Task: estimate the TM result for SrCoZnGa<sub>2</sub> (space group P4/mmm).
Answer: energy of formation -0.3 eV/atom

Q: What does r²SCAN+D3(BJ) give for NbMo3Se7Te (space group P3m1)?
A: The energy of formation is -0.7 eV/atom.

Task: estimate the PBEsol result for SrAg<sub>6</sub>Sn<sub>2</sub> (space group P4/mmm).
Answer: energy of formation -0.2 eV/atom

Q: What does r2SCAN give for CuSiSbS (space group R3m)?
A: The energy of formation is -0.2 eV/atom.